Task: estimate the HSE06 result for H at an interstitial site adjacent to a Sc substitutional on Hf in monoclinic hafnium(IV) oxide (net spin 1 μB at charge -1 and 0 μB at charge -2) (remark: one charge is never the lowest (negative U); the pair isn't bound at some charges; from an extrapolated curve; such values missed their lab check).
Answer: relaxation energy (charge -2, from the geometry of charge -1) 3.28 eV

Task: estimate the PBE0-D3(BJ) result for the gas-phase reaction MnCp(CO)2(py) → MnCp(CO)2 + pyridine (py: pyridine) (remark: this method missed its lab check; a ground state's spin is unsure).
Answer: bond dissociation enthalpy at 298 K 113.6 kJ/mol and reaction entropy at 298 K and 1 bar 203 J/(mol K)

Task: estimate the r2SCAN result for InP:Cd (F-43m, N_Cd = 3.1×10²⁰ cm⁻³, 1.56% of In sites) (periodic array of neutral dopants, at the undoped r2SCAN+rVV10 lattice, site symmetry -43m) (remark: not checked against measurements).
Answer: mean nearest-neighbor distance of Cd 2.545 Å, displacement of Cd from the lattice site 0.00 Å and mean nearest-neighbor distance of the replaced atom in the undoped host 2.549 Å

Task: estimate the ωB97M-V//ωB97X-D3(BJ) result for the gas-phase dissociative ionization e⁻ + Ni(CO)2(SMe2) → Ni(CO)2 + Me2S⁺ + 2 e⁻ (remark: not checked against measurements).
Answer: thermochemical threshold energy at 0 K 9.63 eV

Q: What does r²SCAN ΔSCF on r²SCAN+rVV10 geometries give for an O atom (bonded to H and C, and to 2 Mo of the surface) of intact adsorbed MeOH on p(2×1)-O/Mo(110) (0.5 ML, threefold hollow) (coverage 0.89 per nm²)?
A: The core-level O 1s binding energy (from the Fermi level, calibrated to one measured line) is 533.95 eV.

Task: estimate the rev-vdW-DF2 + harmonic transition-state theory result for outward diffusion of N at the Rh(111) surface (1.8 N atoms/nm², from its most stable site 2.15 to 4.3 Å deep to that up to 2.15 Å deep).
Answer: log10 of the rate constant in s⁻¹ (200 °C) -6.5, log10 of the rate constant in s⁻¹ (300 °C) -3.1 and log10 of the rate constant in s⁻¹ (400 °C) -0.8

Q: What does r²SCAN+rVV10 give for a Si atom (bonded to 4 Cl) of intact adsorbed SiCl4 on clean (001)-oriented C54 TiSi₂ surface (coverage 0.64 per nm²) (remark: the thin slab distorts; the surface is metastable, as it has a lower form; at best metastable, as a reacted form is lower)?
A: The shortest bond length Si-Cl is 2.01 Å, the longest bond length Si-Cl is 2.06 Å and the height above the adsorbate-free surface's top heavy atom is 3.6 Å.

Task: estimate the HSE06 ΔSCF on r²SCAN+rVV10 geometries result for a surface Zn atom (bonded to 3 O, and to Cl of the adsorbate; 2.6 Å below the adsorbate-free surface's top heavy atom) beside reacted MoO2Cl2 (split into ClMoO2 (on F, O and Zn) and Cl (on Zn)) on fluorinated wurtzite ZnO(10-10), with 11.9 F per nm² (coverage 0.75 per nm²) (remark: its lab check passed, but had no case like this; the surface is metastable, as it has a lower form; its calibration, in a metal, may not carry over; other products may be lower).
Answer: core-level Zn 2p3/2 binding energy (from the vacuum level of the adsorbate-free surface, calibrated to one measured line) 1028.35 eV

Q: What does B3LYP-D4/C-PCM give for the aqueous cleavage of the Si-N bond of Si(OSiH3)3-NHSiH3 (a cluster model of silicon oxynitride) by acid hydrolysis with H3O⁺ (3 further explicit waters, etchant at 1 mol/L, associative path) (remark: this method missed its lab check; ωB97M-V's Si-N barriers are far below those from measured etch rates)?
A: The Gibbs energy rise at 25 °C (between the two points that set ωB97M-V's barrier) is 54.0 kJ/mol.

Task: estimate the scalar-relativistic LDA result for a two-atom system of uncharged S and Y in free space (lowest electronic state found, relative to the separate atoms) (remark: not checked against measurements).
Answer: interaction energy (1.1 Å apart) 74.74 eV, interaction energy (1.2 Å apart) 48.03 eV, interaction energy (1.3 Å apart) 30.77 eV, interaction energy (1.4 Å apart) 18.81 eV, interaction energy (1.5 Å apart) 10.51 eV and interaction energy (1.6 Å apart) 4.484 eV

Q: What does rev-vdW-DF2 give for TMA on the clean Ag(111) surface (coverage 0.87 per nm², intact) (remark: the same calculation in r2SCAN+rVV10 missed its lab check; counts from the monomer, though the vapour can be largely dimers)?
A: The adsorption energy (negative if bound) is -0.63 eV.

Task: estimate the r²SCAN+rVV10 result for an N atom (in a molecule with no bond to the surface; bonded to 3 C; accepting an H bond from O) of intact adsorbed NEt3 on amorphous SiO₂ surface with OH at an areal density of 4.1 nm⁻² (coverage 0.69 per nm²) (remark: one small patch, and a learned potential made the glass; the surface is metastable, as it has a lower form; at best metastable, as a reacted form is lower).
Answer: shortest bond length N-C 1.47 Å, longest bond length N-C 1.48 Å, hydrogen-bond length from H to its acceptor (accepted from O) 1.54 Å and height above the adsorbate-free surface's top heavy atom 1.6 Å

Q: What does r2SCAN give for a Zn atom (bonded to 3 O; to 4 O without the defect; 2.89 Å from the defect) at interstitial H (charge -1; as a hydroxyl; nearest metals Zn at 2.3 Å, Zn at 2.6 Å, Zn at 2.6 Å, In at 2.7 Å and Zn at 2.9 Å) in amorphous InGaZnO₄ quenched at 3 K/ps (remark: such values missed their lab check; a learned potential made the glass; metals trap two of the electrons, and in HSE06 such forms are almost never as stable as charge +1; includes a lasting rearrangement of the glass)?
A: The quadrupole coupling C_Q of ⁶⁷Zn is 7.7 MHz and the field-gradient asymmetry η is 0.82.

Q: What does r²SCAN+rVV10 give for TiO₂ anatase ((112) film at 0% biaxial strain, space group I41/amd, the ideal anatase cell's axes a ≤ b) (remark: this method missed its lab check; r2SCAN+rVV10 missed a lab check of how strain shifts anatase's soft mode)?
A: The soft-mode frequency along a is 239 cm-1, the soft-mode frequency along b is 239 cm-1, the soft-mode frequency along c is 340 cm-1, the soft-mode share of the ionic permittivity along a is 0.41, the soft-mode share of the ionic permittivity along b is 0.41 and the soft-mode share of the ionic permittivity along c is 1.

Q: What does ωB97X-D3(BJ) give for the gas-phase reaction HN(CH3)2 + Si(NH2)4 → NH3 + Si(NH2)3(N(CH3)2) (second reactant: a molecular model of an amino group; surface modeled: silicon nitride)?
A: The H-N distance (new bond in the first product) is 1.01 Å, the H-N Mayer bond order (new bond in the first product) is 1.00, the Si-N distance (new bond in the second product) is 1.72 Å, the Si-N Mayer bond order (new bond in the second product) is 1.11 and the Hirshfeld charge on the Si in the second product is 0.47 e.

Task: estimate the PBE0-D3(BJ) result for the gas-phase reaction TaBr5 + H2S → TaBr4(SH) + HBr (remark: not checked against measurements; the saddle lies below the separated products; the barrier from the reactants' complex may be much higher).
Answer: activation enthalpy at 298 K (one step, from separated reactants) 13.0 kJ/mol and activation entropy at 298 K and 1 bar (one step, from separated reactants) -152 J/(mol K)